According to DFT (PBEsol), γ-TiCu [#129] (+0.75% uniaxial deformation along [110]) has a DOS near EF (about ±0.2 eV) of 0.602 states/eV per atom, a mean magnitude of the group velocity on the Fermi surface of 3.900 10⁵ m/s and a strain energy per atom of 0.360 meV/atom.
At the HSE03 level, trigonal Ge2As2Te5 [#164] (biaxially strained by +2.4% in the (0001) plane, cell otherwise fixed) shows a calculated E_gap of 0.46 eV.
According to DFT (PBEsol), a two-dimensional crystal of ThTe3 has an EA of 4.97 eV.
According to HSE06@PBE, WZ AlAs has a calculated E_gap of 2.38 eV. Experimentally, AlAs (F-43m) has a band gap of 2.16 eV (approximate).